First-principles data

Ta_Al substitution at the (112)[1-10] STGB in θ-CuAl2 (1.21 solutes per nm² of boundary) was studied in RPBE (remark: not checked against measurements; may include another fault beside the boundary; a lower structure may exist), where its segregation energy from the same sort of site in bulk CuAl2 (negative if bound) at the most stable site equals -0.46 eV.